Computed values

h-BN-like bulk AlN (layers kept flat) with 50 cat.% Sc overall and alternating Sc-containing and Sc-free basal planes (variable-cell relaxation to zero stress, Al$_{24}$Sc$_{24}$N$_{48}$ supercell) was studied in r2SCAN+rVV10 (remark: not checked against measurements), where its energy above the wurtzite phase equals 69.0 meV per formula unit.

Within LDA, zb-AlN with 6.25% of the cations replaced by Be and 2.08% of the N sites left vacant for charge compensation (stress-free, Al$_{45}$Be$_{3}$N$_{47}$ SQS supercell, one configuration) (remark: not checked against measurements) is found to have an energy above the wurtzite phase of 26.1 meV per formula unit.

cubic rocksalt (B1) Al$_{0.75}$Sc$_{0.25}$N doped with titanium on 18.8% of the cation sites, charge-balanced by vacancies on 6.25% of the cation sites (stress-free, Al$_{24}$Sc$_{12}$Ti$_{9}$N$_{48}$ SQS supercell, one configuration) was studied in r2SCAN+rVV10 (remark: this method missed its lab check), where its energy above the wurtzite phase equals -25.6 meV per formula unit.

Within HSE06 on r2SCAN+rVV10 geometries, zinc blende AlN with Gd on 33.3% of the cation sites (stress-free, one quasi-random Al32Gd16N48 cell) (remark: not checked against measurements) is found to have an energy above the wurtzite phase of 88.5 meV per formula unit.

planar-constrained hexagonal h-ZnO with 33.3% of the cations replaced by Sr (stress-free, Zn$_{32}$Sr$_{16}$O$_{48}$ SQS supercell, one configuration) was studied in LDA (remark: not checked against measurements), where its energy above the wurtzite phase equals 125.0 meV per formula unit.

planar-constrained hexagonal h-Ga$_{0.75}$Sc$_{0.25}$N with 8.33% of the cations replaced by Al (stress-free, Ga$_{32}$Sc$_{12}$Al$_{4}$N$_{48}$ SQS supercell, one configuration) was studied in LDA (remark: not checked against measurements), where its energy above the wurtzite phase equals 234.3 meV per formula unit.

rock-salt AlN co-doped with 8.33 at.% Ca and 8.33 at.% Hf (cation basis) (stress-free, Al$_{40}$Ca$_{4}$Hf$_{4}$N$_{48}$ SQS supercell, one configuration) was studied in GGA-PBEsol (remark: the same calculation in r2SCAN+rVV10 missed its lab check), where its energy above the wurtzite phase equals 181.6 meV per formula unit.

cubic rocksalt (B1) GaN doped with zirconium on 18.8% of the cation sites, charge-balanced by vacancies on 6.25% of the cation sites (stress-free, Ga$_{36}$Zr$_{9}$N$_{48}$ SQS supercell, one configuration) was studied in r2SCAN+rVV10 (remark: this method missed its lab check), where its energy above the wurtzite phase equals 436.0 meV per formula unit.

zinc blende ZnO doped with 50% Mg on the cation sites (stress-free, Zn$_{24}$Mg$_{24}$O$_{48}$ SQS supercell, one configuration) was studied in HSE06 on r2SCAN+rVV10 geometries (remark: not checked against measurements), where its energy above the wurtzite phase equals 40.5 meV per formula unit.

Within r2SCAN+rVV10, rock-salt GaN co-doped with 4.17 at.% Zn and 4.17 at.% Zr (cation basis) (stress-free, Ga$_{44}$Zn$_{2}$Zr$_{2}$N$_{48}$ SQS supercell, one configuration) (remark: this method missed its lab check) is found to have an energy above the wurtzite phase of 795.9 meV per formula unit.

zb-GaN:Ti with Ti on 18.8% of cation sites and compensating cation vacancies on 6.25% (stress-free, Ga$_{36}$Ti$_{9}$N$_{48}$ SQS supercell, one configuration) was studied in GGA-PBEsol (remark: not checked against measurements), where its energy above the wurtzite phase equals 27.9 meV per formula unit.

rock-salt Al$_{0.75}$Sc$_{0.25}$N co-doped with 2.08 at.% Zn and 2.08 at.% Si (cation basis) (stress-free, Al$_{34}$Sc$_{12}$SiZnN$_{48}$ SQS supercell, one configuration) was studied in GGA-PBEsol (remark: the same calculation in r2SCAN+rVV10 missed its lab check), where its energy above the wurtzite phase equals 95.3 meV per formula unit.

zb-GaN:Zn,Hf with Zn on 16.7% and Hf on 16.7% of cation sites (stress-free, Ga$_{32}$Zn$_{8}$Hf$_{8}$N$_{48}$ SQS supercell, one configuration) was studied in r2SCAN+rVV10 (remark: not checked against measurements), where its energy above the wurtzite phase equals 10.3 meV per formula unit.

Within r2SCAN+rVV10, (Be, Hf) co-doped layered hexagonal AlN with 16.7% Be and 16.7% Hf on the cation sites, layers held flat (stress-free, Al$_{32}$Be$_{8}$Hf$_{8}$N$_{48}$ SQS supercell, one configuration) (remark: not checked against measurements) is found to have an energy above the wurtzite phase of 162.3 meV per formula unit.

planar-constrained hexagonal h-GaN with 33.3% of the cations replaced by In (stress-free, Ga$_{32}$In$_{16}$N$_{48}$ SQS supercell, one configuration) was studied in r²SCAN (remark: not checked against measurements), where its energy above the wurtzite phase equals 425.4 meV per formula unit.

zinc blende Al$_{0.67}$Sc$_{0.33}$N doped with 2.08% B on the cation sites (stress-free, Al$_{31}$Sc$_{16}$BN$_{48}$ SQS supercell, one configuration) was studied in LDA (remark: not checked against measurements), where its energy above the wurtzite phase equals 106.9 meV per formula unit.

rock salt GaN with Mg on 12.5% of the cation sites and Hf on 12.5% of the cation sites (stress-free, one quasi-random Ga36Mg6Hf6N48 cell) was studied in r2SCAN+rVV10 (remark: this method missed its lab check), where its energy above the wurtzite phase equals 494.5 meV per formula unit.

Within LDA, layered hexagonal (held flat) Al0.83Sc0.17N with Lu on 4.17% of the cation sites (stress-free, one quasi-random Al38Sc8Lu2N48 cell) (remark: not checked against measurements) is found to have an energy above the wurtzite phase of 103.5 meV per formula unit.

Within r2SCAN+rVV10, zinc blende Ga$_{0.75}$Sc$_{0.25}$N doped with 8.33% In on the cation sites (stress-free, Ga$_{32}$Sc$_{12}$In$_{4}$N$_{48}$ SQS supercell, one configuration) (remark: not checked against measurements) is found to have an energy above the wurtzite phase of 53.2 meV per formula unit.

(Hf, C)-codoped rock-salt AlN with 8.33% of the cations replaced by Hf and 8.33% of the anions by C (stress-free, Al$_{44}$Hf$_{4}$C$_{4}$N$_{44}$ SQS supercell, one configuration) was studied in LDA (remark: the same calculation in r2SCAN+rVV10 missed its lab check), where its energy above the wurtzite phase equals 190.9 meV per formula unit.

Within GGA-PBEsol, zinc blende AlN doped with 25% Sc on the cation sites (stress-free, Al$_{36}$Sc$_{12}$N$_{48}$ SQS supercell, one configuration) (remark: not checked against measurements) is found to have an energy above the wurtzite phase of 64.6 meV per formula unit.

Within LDA, NaCl-type Al$_{0.67}$Sc$_{0.33}$N with Ga substituting 8.33% of the cations (stress-free, Al$_{28}$Sc$_{16}$Ga$_{4}$N$_{48}$ SQS supercell, one configuration) (remark: the same calculation in r2SCAN+rVV10 missed its lab check) is found to have an energy above the wurtzite phase of 48.9 meV per formula unit.

zinc blende GaN with Sc on 50% of the cation sites (stress-free, one quasi-random Ga24Sc24N48 cell) was studied in r²SCAN (remark: not checked against measurements), where its energy above the wurtzite phase equals 30.4 meV per formula unit.

Within LDA, planar-constrained hexagonal h-Al$_{0.67}$Sc$_{0.33}$N with 8.33% of the cations replaced by La (stress-free, Al$_{28}$Sc$_{16}$La$_{4}$N$_{48}$ SQS supercell, one configuration) (remark: not checked against measurements) is found to have an energy above the wurtzite phase of 108.2 meV per formula unit.